Computed values

## borophosphosilicate glass (BPSG) with 3 B and 2 P atoms per 14 Si atoms (Si28B6P4O75 cell), reaction Si-O + NH3 → Si-NH2 + H-O of one molecule with one Si-O bond, at one 1.63 Å bond picked for a low transition state, with the attacked Si bonded to 4 O, and the leaving O to 1 P and 1 Si at an angle of 151° to the bond
PBE0-D3(BJ) on r2SCAN+rVV10 geometries results
remark: the same calculation in r2SCAN+rVV10 missed its lab check on reaction energies; the glass is a bond-switching model
reaction energy (from the free gas and the empty glass, negative if favourable): -0.03 eV

## free pair of neutral boron and lead atoms, lowest electronic state found
scalar-relativistic r2SCAN results
highest occupied orbital energy (1.1 Å apart): -5.99 eV
highest occupied orbital energy (1.2 Å apart): -5.94 eV
highest occupied orbital energy (1.3 Å apart): -5.82 eV
highest occupied orbital energy (1.4 Å apart): -5.66 eV
highest occupied orbital energy (1.5 Å apart): -5.48 eV
highest occupied orbital energy (1.6 Å apart): -5.29 eV

## amorphous Al3Sc, melt-quenched
r2SCAN on PBEsol geometries results
remark: a learned potential made the glass
rough share of the projected density of states at the Fermi level (on Al): 27 %
rough share of the projected density of states at the Fermi level (on Sc): 73 %

## gaseous RhCp(NH3), name: ammine(cyclopentadienyl)rhodium
PBE0-D3(BJ)//ωB97X-D3(BJ) results
remark: not checked against measurements; the ion is at best metastable
anion vertical detachment energy (the anion is rearranged): 0.58 eV